Computed values

When Zr2Cr3Ir (space group Cmcm) is calculated with r2SCAN meta-GGA, the magnetization M is 0.32 μB per atom. We ran r2SCAN meta-GGA on La$_{5}$Pb$_{3}$S (space group P6$_{3}$/mcm, No. 193) and found that its modulus of rigidity is 31.6 GPa, its Young's modulus of elasticity is 79.5 GPa, its Poisson's ratio (μ) is 0.26, its ρ is 7.73 g cm⁻³, its B is 54.1 GPa and its universal anisotropy is 0.24.